Computed values

DFT-HSE06 gives the neutral P vacancy (site 6 of 6) in Ga₃Al₅P₈ (Amm2) (32-site supercell) a calculated gap between filled and empty levels of 0.000 eV and a largest spin moment on one atom of 0.068 μB.

DFT-HSE06 gives Fr₅Br₄I (Immm) a volume of 54.8 Å³/atom.

DFT-PBEsol gives InAl₄As₂Sb₃ (Cm) a hole mass (harmonic mean over directions) of 0.159 m_e, a shear modulus (Hill average) of 30.09 GPa, a Young's modulus (Hill average) of 76.78 GPa, a Poisson's ratio (Hill average) of 0.276 and a Vickers hardness (empirical estimate) of 4.544 GPa.

DFT-PBEsol gives Zr10AlSnSb4 (I422) a bulk modulus of 121 GPa.

PBEsol+D3(BJ) gives Cd₄ZnSe₄S (P1) (remark: doubtful: it includes the strain energy of another functional's geometry) an energy of mixing from Cd4ZnS5 and Cd4ZnSe5 in the I-4 structure of 0.662 meV/atom.

DFT-r2SCAN predicts that the (100) face of RbMgMnCl₆ (C2) (9.8 Å slab) has an ionization energy of 7.19 eV.

DFT (LDA) gives the neutral Mo vacancy (next to 6 Te) in WMo₃S₄Se₂Te₂ (P3m1) (36-site supercell) a calculated gap between filled and empty levels of 0.000 eV.

DFT-r2SCAN predicts that N substituting for O (site 3 of 4) in zinc oxide (R3m) (25% N doping) has a lattice constant a of 3.191 Å.